Computed values

[r2SCAN+rVV10] Ta2O5 in non-crystalline form, reaction Ta-O + HF → Ta-F + H-O of one molecule with one Ta-O bond, for one 2.06 Å Ta–O bond chosen for its low-energy transition state, attacked Ta coordinated by 5 O, leaving O by 2 Ta, Ta–O–Ta angle 139° (remark: a learned potential made the glass; the attacked bond doesn't fully break): zero-point correction to the transition-state energy (relative to the free gas and the empty glass) = 0.05 eV
[r2SCAN-D4//ωB97X-D3(BJ)] gaseous AlBr, name: aluminium monobromide: adiabatic ionization energy = 8.80 eV
[r²SCAN] S substituting for Si at the coincidence interface of tetragonal MoSi2(110) with Si-terminated 3C-SiC(111), one solute atom per 0.71 nm², matched at 4:9 surface cells, rotated by 0.1°, SiC strained by -2% and -2.3% (remark: not checked against measurements; an idealized interface, with no sites tried inside the SiC): free-surface segregation energy from a substitutional site in bulk MoSi2 (negative if bound) (solute on the MoSi2 fracture surface) = -2.59 eV
[HSE06 on r2SCAN geometries] amorphous In-Ga-Zn oxide (In:Ga:Zn = 4:2:3), In atom (bonded to 5 O; 3.93 Å from the defect) at an O vacancy holding one H (charge -1; as H on metal; the missing O was bonded to 1 In, 1 Ga and 2 Zn; nearest metals Ga at 1.7 Å, Zn at 2.1 Å, In at 2.5 Å, Zn at 2.9 Å and Zn at 3.5 Å) (remark: such values missed their lab check, which had only other elements; a learned potential made the glass; it may ionize in a larger cell; metals trap two of the electrons, and in HSE06 such forms are almost never as stable as charge +1): quadrupole coupling C_Q of ¹¹⁵In = 272 MHz
[r²SCAN] 4H-SiC (P63mc) with Al on 6.25% of the Si sites (3.0×10²¹ cm⁻³), periodic array of neutral dopants, site beside 4 C (hexagonal), at the undoped r2SCAN lattice, site symmetry 3m, no spin-orbit coupling (remark: not checked against measurements; another form is close in energy, and other methods may prefer it): spectral weight kept by the unfolded band (at the Fermi surface) = 67 %, share of the band on Al (at the Fermi surface) = 7.3 %, share of the band on the replaced atom before doping (at the Fermi surface) = 1.7 %
[HSE06 on r2SCAN geometries] am-InGaZnO4, H atom (neighbours Zn at 1.68 Å (which has 4 O), Zn at 1.79 Å (4 O), In at 2.16 Å (5 O); nearest O at 2.40 and 2.45 Å) at interstitial H (charge -1; as H on metal; nearest metals Zn at 1.7 Å, Zn at 1.8 Å, In at 2.2 Å, Zn at 2.5 Å and In at 3.2 Å) (remark: such values missed their lab check, which had only other elements; a learned potential made the glass; usually not the lowest form at this charge): quadrupole coupling C_Q of ²H = 0.030 MHz, field-gradient asymmetry η = 0.89
[scalar-relativistic MP2] an isolated pair of neutral Nb and Ag atoms, lowest electronic state found, classical scattering by the repulsive part of the potential, by centre-of-mass energy (remark: not checked against measurements): momentum-transfer cross section (at 100 eV) = 4.77 Å², momentum-transfer cross section (at 300 eV) = 3.10 Å², momentum-transfer cross section (at 1000 eV) = 1.80 Å², momentum-transfer cross section (at 3000 eV) = 0.970 Å²
[transition-state theory on optB88-vdW//r2SCAN+rVV10] bare W(110) slab, reaction C6H6N* + H2 → aniline + H* at a full inhibitor layer of aniline (bound by aniline → C6H6N* + ½ H2; 2.0 per nm²), surface cell area 1.48 nm², p = 10 Pa (remark: r2SCAN+rVV10 missed its lab check on layers' densities and losses; a barrierless path may exist; includes a rearrangement of the surface; the adsorbed molecule has a nearly broken bond; the saddle covers only part of the step): Arrhenius activation energy of the reaction from the adsorbed state (250 °C) = 0.17 eV, log10 of the rate constant of the reaction from the adsorbed state in s⁻¹ (250 °C) = 11.3
[HSE06 ΔSCF on r2SCAN+rVV10 geometries] hydroxylated wurtzite ZnO(0001), with 5.6 bridging OH per nm², Cl atom (bonded to 2 Zn of the surface; one of 2 alike) of reacted BCl3 (split into BCl (on O) and 2 × Cl (on Zn)), coverage 0.92 per nm² (remark: its lab check passed, but had no case like this; the slab has an unscreened polarization field; the slab's own field lowers the top's lines by roughly 0.2 eV against the substrate's; other products may be lower): core-level Cl 2p3/2 binding energy (from the vacuum level of the adsorbate-free surface, calibrated to one measured line) = 201.38 eV
[LAK on r2SCAN geometries] amorphous In-Ga-Zn oxide (In:Ga:Zn = 2:1:3), Zn atom (neighbours O at 1.85, 1.95 and 2.01 Å; nearest metal Zn at 3.03 Å; 3.72 Å from the defect) at an O vacancy holding one H (charge 0; as H on metal; the missing O was bonded to 3 In and 1 Zn; nearest metals In at 2.0 Å, In at 2.1 Å, Zn at 2.4 Å, Zn at 3.2 Å and Zn at 3.2 Å) (remark: a learned potential made the glass; it may ionize in a larger cell; this form is never the stable one in HSE06): net s spin on the atom (in its PAW sphere) = 0.030 electrons, net p spin on the atom (in its PAW sphere) = 0.035 electrons, net d spin on the atom (in its PAW sphere) = 0.013 electrons
[r2SCAN+rVV10] AlCl3 adsorbed on Si(100)-(2×1), with one F on each dimer atom, coverage 0.85 per nm², intact (remark: at best metastable, as a reacted form is lower in r2SCAN+rVV10): shortest bond from adsorbate Al to surface F = 1.87 Å, largest change in Al-Cl bond length on adsorption = 0.053 Å
[binary-encounter-Bethe (BEB) theory on Hartree-Fock orbitals with an ωB97M-V threshold] gaseous SnCl(NMe2)2, name: chlorobis(dimethylamido)tin (remark: not checked against measurements; its ionization threshold is unsure): electron-impact ionization rate coefficient (Maxwellian electrons, kT = 2 eV) = 7.6e-16 m³/s, electron-impact ionization rate coefficient (Maxwellian electrons, kT = 3 eV) = 5.1e-15 m³/s, electron-impact ionization rate coefficient (Maxwellian electrons, kT = 5 eV) = 3.1e-14 m³/s, electron-impact ionization rate coefficient (Maxwellian electrons, kT = 10 eV) = 1.5e-13 m³/s
[binary-encounter-Bethe (BEB) theory on Hartree-Fock orbitals with an ωB97M-V threshold] gaseous InBr3(py), name: tribromo(pyridine)indium (remark: not checked against measurements): total electron-impact ionization cross section at 70 eV = 26.6 Å², total electron-impact ionization cross section at 100 eV = 25.6 Å², total electron-impact ionization cross section at 200 eV = 20.0 Å², total electron-impact ionization cross section at 500 eV = 11.7 Å², total electron-impact ionization cross section at 1000 eV = 7.12 Å²
[transition-state theory on r2SCAN+rVV10] bare Si(001)-2×1 surface, reaction Ga (adatom) + Si (top layer) → Ga (top layer) + Si (adatom) (an adatom's exchange into the top layer), 2.36 nm² simulation cell (remark: not checked against measurements; a bare dimer is flat rather than buckled in some state): log10 of the rate constant of crossing the barrier in s⁻¹ (400 °C) = 2.8, log10 of the rate constant of crossing the barrier in s⁻¹ (600 °C) = 5.1, log10 of the rate constant of crossing the barrier in s⁻¹ (800 °C) = 6.5, log10 of the rate constant of crossing the barrier in s⁻¹ (1000 °C) = 7.5
[PBEsol on rescaled r2SCAN geometries] cubic titanium(III) nitride (Fm-3m), freestanding 0.45-nm-thick (110)-oriented thin film, 3-monolayer film, J ∥ [001], 300 K (remark: not checked against measurements): ballistic conductance per width = 4.92 G₀/nm, ballistic conductance per cross-sectional area = 0.854 ×10¹⁵ S/m², ratio to the bulk's ballistic conductance per area = 0.754, ratio to the bulk's conductivity (at the same constant relaxation time) = 0.415
[PBEsol + Landauer transport] Ag at the symmetric Σ9 (221)[1-10] tilt GB in Cu (fcc), occupying Cu lattice sites, 5.21 solutes per nm² (remark: the same calculation in r2SCAN missed its lab check on pure metals' clean boundaries; the solute changed the boundary's structure): specific resistance added to the clean boundary's = -0.028 fΩ m², specific resistance = 0.217 fΩ m², mean electron reflection probability = 19.9 %, Landauer conductance per area = 0.9130 ×10¹⁵ S/m²